- MgZnO2 (space group Pmc21), Ba on Mg's site, an ordered alloy: DD-RSH-CAM distance from the Ba atom to its nearest neighbour, O (charge +2) 2.34 Å, displacement of the Ba atom from the lattice site (charge +2) 0.81 Å, distance from the Ba atom to its nearest neighbour, O (charge +1) 2.37 Å, displacement of the Ba atom from the lattice site (charge +1) 0.15 Å, distance from the Ba atom to its nearest neighbour, O (charge 0) 2.40 Å, displacement of the Ba atom from the lattice site (charge 0) 0.11 Å
- Co(CH2CHCH2)(CO)3 + O → Co(CH2CHCH2)(CO)2 + CO2 reaction with all species adsorbed on Co(0001): harmonic transition-state theory on r²SCAN+rVV10//rev-vdW-DF2 (remark: the same calculation in rev-vdW-DF2 missed its lab check on barriers; a ligand is bound by another atom than usual; its magnetic state may differ from rev-vdW-DF2's; the saddle is only one stage's, and another may be higher; DFT didn't follow the whole path) log10 of the forward rate constant in s⁻¹ (200 °C, per site at unit coverages) 0.4, log10 of the forward rate constant in s⁻¹ (300 °C, per site at unit coverages) 2.5, log10 of the forward rate constant in s⁻¹ (400 °C, per site at unit coverages) 4.0
- bixbyite In2O3 (space group Ia-3), Al on In's site next to N on O's site, charge 0, spin 1/2, on the In site with 6 O at a mean 2.18 Å, about C1 symmetry, nucleus: In with 1 N at 2.16 Å and 5 O at 2.16 to 2.24 Å, 2.16 Å from the atom with the most spin: DD-PBE0 on HSE06 geometries quadrupole coupling eQVzz/h of ¹¹⁵In -176 MHz, net spin on the atom (in its Voronoi cell) -0.006 electrons
- ZrO2(-111) (monoclinic), hydroxylated, 4.5 bridging OH·nm⁻², ordered monolayer of the silanetriol C6H8O3Si (O-H* + R-Si(OH)3 → O-Si(OH)2R* + H2O, R = phenyl), coverage 4.51 molecules nm⁻², 2 per surface cell: r²SCAN+rVV10 on rev-vdW-DF2 geometries (remark: not checked against measurements; the silanes aren't cross-linked; includes a rearrangement of the surface) reaction energy per molecule (from the uncoated surface and the gas, negative if favourable) -1.42 eV
- surface reaction O3_ads → O2_ads + O_ads on Ir(211) with 9.1 × 10¹⁴ cm⁻² of preadsorbed O, cell cross-section 1.09 nm^2: r²SCAN+rVV10//rev-vdW-DF2 (remark: the same calculation in rev-vdW-DF2 missed its lab check on clean surfaces' barriers; the layer rearranges into a higher form than its reference, and a lower one may exist; the layer has a lower arrangement that the search missed; the search may have missed a lower arrangement of the layer; no saddle, as the path falls straight to the products) energy of the proposed path's top above the separately adsorbed products 2.88 eV
- dissociation of adsorbed HI into adsorbed H and I on Mo(110) with 3.6 preadsorbed PF3 per nm², cell cross-section 1.12 nm^2: rev-vdW-DF2 (remark: this method missed its lab check on clean surfaces' barriers; the clean surface was searched harder than the layer; the saddle is mainly another motion than the bond's breaking; the clean surface's value is doubtful) energy of the transition state less that on the clean surface, both relative to the gas -0.10 eV
- (0001) LaF3 surface, reaction La* + PEt3(g) → La(PEt3)* at a top La atom (originally bonded to 9 F), 1.33 nm^2 surface supercell: rev-vdW-DF2//r²SCAN+rVV10 (remark: not checked against measurements) reaction energy of the ligand's uptake -0.94 eV
- gaseous ScCl2(NEtMe), name: dichloro(ethylmethylamido)scandium: binary-encounter-Bethe (BEB) theory on G0W0 levels//ωB97X-D3(BJ) (remark: not checked against measurements) total electron-impact ionization cross section at 10 eV 0.121 Å², total electron-impact ionization cross section at 12 eV 0.647 Å², total electron-impact ionization cross section at 15 eV 3.39 Å², total electron-impact ionization cross section at 20 eV 8.46 Å², total electron-impact ionization cross section at 30 eV 15.4 Å², total electron-impact ionization cross section at 50 eV 20.8 Å²
- (110) ZnF2 surface, reaction Zn(en)* + 2 F* → Zn vacancy + ZnF2(en)(g) (en = ethylenediamine) at a top Zn atom (originally bonded to 5 F), 1.65 nm^2 surface supercell: HSE06-D3(BJ)//r²SCAN+rVV10 (remark: not checked against measurements) desorption energy of the etch product 4.86 eV
- combined attack of H3PO4(aq) and H3O⁺(aq) that cleaves the Si–N bond in silicon nitride modeled as the cluster Si(OH)3-N(SiH3)2, associative mechanism, 3 additional explicit waters, preformed etchant complex at 1 mol/L: ωB97M-V/SMD//B3LYP-D4 (remark: this method missed its lab check; ωB97M-V's Si-N barriers are far below those from measured etch rates) gas-phase electronic part of the Gibbs energy barrier at 25 °C -65.6 kJ/mol, continuum solvation part of the Gibbs energy barrier at 25 °C 43.3 kJ/mol, zero-point part of the Gibbs energy barrier at 25 °C 18.9 kJ/mol, thermal enthalpy part of the Gibbs energy barrier at 25 °C -2.9 kJ/mol
- sixth transition state in the aqueous cleavage of the Si-N bond of Si(CH3)(NH2)2-NHSiH3 (a cluster model of SiCN) by two HF, 3 further explicit waters, etchant at 1 mol/L, its parts already together, associative path; at this point: Si-N breaks: B3LYP-D4/C-PCM Si-N distance (bond to the leaving group) 2.538 Å, magnitude of the imaginary frequency 108 cm-1
- the first transition state in the aqueous cleavage of the Si-O bond of Si(OH)2-O in the ring Si(OH)2O(SiH2O)3 (a cluster model of SiO2) by OH⁻ with N(CH3)4⁺, 3 further explicit waters, etchant at 1 mol/L, its parts already together, associative path; at this point: Si-O forms and H transfer: ωB97M-V/SMD//B3LYP-D4 Si-O Wiberg bond order (bond to the leaving group) 0.63, intrinsic atomic orbital charge on the central Si 1.89 e, intrinsic atomic orbital charge on the leaving O -1.02 e, Si-O Wiberg bond order (forming bond) 0.19
- V_N–O complex near the Si3N4/polar GaN interface, d = 1.4 Å into GaN, interface 1: Ga-polar GaN(0001)/Si3N4: HSE06 (remark: one site in one model; shallow levels aren't counted) stable charge across the gap of GaN 1 e
- Cl on O's site in amorphous In-Zn oxide (In:Zn = 1:5), at an O site originally bonded to Zn at 1.96 Å, Zn at 1.99 Å, Zn at 2.01 Å, Zn at 2.09 Å, Fermi level at the conduction band minimum, against ½Cl2 and ½O2: DD-PBE0 (remark: a learned potential made the glass; not checked against measurements; one site in one model) formation energy (charge +1) 1.37 eV
- 4H-SiC, fluorine substitutional on carbon adjacent to a carbon antisite on the silicon site, 4H polytype, charge 0, spin 1/2, on the hexagonal site of Si and the quasi-cubic site of C, about Cs symmetry, nucleus: C with 1 C at 1.57 Å and 3 Si at 1.90 to 1.95 Å, 1.57 Å from the atom with the most spin, mean of 2 alike: r²SCAN on HSE06 geometries net spin on the atom (in its Voronoi cell) 0.009 electrons
- α-cristobalite SiO2(101) surface with a coverage of 4.9 Cl/nm², etch step (*O)2SiCl2 + HCl(g) + H2O(g) → (*O)SiCl3 + *OH + H2O(g) (HCl breaking the Si-O back bond, with H2O as the proton's relay; once the site has reacted with 1 HCl), supercell cross-section 1.63 nm²: r²SCAN+rVV10 Si-Cl distance at the transition state (a bond that the reaction forms) 2.29 Å, O-H distance at the transition state (a bond that the reaction forms, shorter of two) 1.07 Å, O-H distance at the transition state (a bond that the reaction forms, longer of two) 1.65 Å, Cl-H distance at the transition state (a bond that the reaction breaks) 1.73 Å, O-H distance at the transition state (a bond that the reaction breaks) 1.02 Å, Si-O distance at the transition state (a bond that the reaction breaks) 1.76 Å
- hafnium sulfide HfS2 (space group P-3m1), 1T, tension along [10-10], other stresses relaxed: r²SCAN+rVV10 (remark: past the first instability in r2SCAN+rVV10) distance between the Hf-S neighbours that the load stretches most (at 15% tensile strain) 2.730 Å, distance between the Hf-S neighbours that the load stretches most (at 17.5% tensile strain) 2.776 Å, distance between the Hf-S neighbours that the load stretches most (at 20% tensile strain) 2.827 Å, distance between the Hf-S neighbours that the load stretches most (at 22.5% tensile strain) 2.880 Å, distance between the Hf-S neighbours that the load stretches most (at 25% tensile strain) 2.937 Å, distance between the Hf-S neighbours that the load stretches most (at 27.5% tensile strain) 3.000 Å
- bare MgO(100), ordered monolayer of the amine C18H39N (R-NH2 → RNH2*, R = octadecyl), 4.55 molecules per nm², 2 per cell: optB88-vdW on rev-vdW-DF2 geometries (remark: this kind of calculation missed its lab check; such changes were mostly too negative) change in work function on coating (the step in the vacuum level, with no band bending) -1.53 eV
- gaseous IrMeCl, name: chloro(methyl)iridium: binary-encounter-Bethe (BEB) theory on G0W0 levels//ωB97X-D3(BJ) (remark: not checked against measurements; a ground state's spin is unsure) peak total electron-impact ionization cross section 14.1 Å², electron energy at the peak of the ionization cross section 68 eV
- tellurium-doped Si3Ge (P-4m2) containing 1.9×10²⁰ cm⁻³ of substitutional Te_Si (0.521% of that sublattice), ordered alloy, neutral dopants (periodic supercell), site neighbored by 2 Si and 2 Ge, pristine r2SCAN lattice, site symmetry mm2, spin-orbit coupling excluded: TASK on r²SCAN geometries (remark: not checked against measurements; another form is close in energy, and other methods may prefer it; its carriers are neither clearly free nor bound) magnetic moment per dopant 0.70 μB, magnetic moment on Te 0.02 μB, magnetic moment on Te's neighbors 0.18 μB
- Al–O bond cleavage in Al(OH)F(H2O)-OAl(OH)2(H2O) (a cluster model of Al2O3) by H2O2 in aqueous solution with the reagent's O–O bond left intact, 3 extra explicit H2O, [etchant] = 1 M, incoming ligand coordinates to the metal first: ωB97M-V/C-PCM//B3LYP-D4 (remark: this method missed its lab check; includes the metal's uptake of water; the metal may hold too few waters; forms with a further bridge, which can be much lower, were left out) Gibbs energy of the product complex relative to the separated reactants (25 °C) -16.4 kJ/mol
- tetragonal Hf0.5Zr0.5O2:Y,W (P42/nmc, 6.25% Y and 3.12% W relative to all cations), σ = 0, single SQS configuration, Zr15Hf14Y2WO64: HSE06 on r²SCAN+rVV10 geometries (remark: not checked against measurements) calculated band gap (counting any defect levels) 4.3 eV
- diamond-cubic Ge (space group Fd-3m), Ag on Ge's site, at the measured lattice, charge -2, spin 1/2, about Cs symmetry, nucleus: Ag with 4 Ge at 2.43 to 2.48 Å, part of the defect, 2.48 Å from the atom with the most spin: r²SCAN on HSE06 geometries (remark: transition-metal guests' couplings missed their lab check; probably depends on the cell's size; sensitive to the k-mesh; rough, as it's sensitive to the k-mesh; the orbital term is left out, and may be large) isotropic ¹⁰⁷Ag hyperfine coupling a 13.3 MHz, axial ¹⁰⁷Ag hyperfine coupling b (A∥ = a + 2b) -12.9 MHz
- added carbon atom in amorphous Ta50Si20N30, avg. over cells, w/o tunneling: RPBE + harmonic transition-state theory on rescaled r²SCAN geometries and vibrations (remark: not checked against measurements; a cell of the glass isn't fully settled; the settled glass's own saddles weren't calculated, which makes the barrier unsure; a most stable site has a host atom moved to another place, and a lower one may have been missed; for H in metallic glasses such barriers are mostly above the measured ones; a learned potential made the glass; may be off by several orders of magnitude) log10 of the diffusivity in m²/s (25 °C) -48.3, log10 of the diffusivity in m²/s (100 °C) -39.9, log10 of the diffusivity in m²/s (400 °C) -25.0